| Compound | System | Functional | Remark | Result |
|---|---|---|---|---|
| SrTiO3 perovskite (1 Y replacing Ti, 1 H interstitial, 4-f.u. cell) | most favorable arrangement found, cell and ions relaxed, space group P1, referred to pseudo-cubic axes a ≤ b ≤ c | r²SCAN+rVV10 | not checked against measurements; omits the quantum motion that keeps real SrTiO3 non-polar; includes local shifts around the defects | average polar displacement of Ti along a 0.003 Å; average polar displacement of Ti along b 0.014 Å; mean Ti polar displacement ⟨uc⟩ 0.137 Å |
| the bcc W(110) / 3.5 N atoms per nm² / bcc W(110) junction | listed from the bottom up, close-packed rows parallel | r²SCAN + Landauer transport | this method missed its lab check on sharp joins of pure metals; an idealized interface | RA product 0.693 fΩ m²; average electron reflection coefficient 35.7 %; Landauer conductance per unit area 0.5150 ×10¹⁵ S/m² |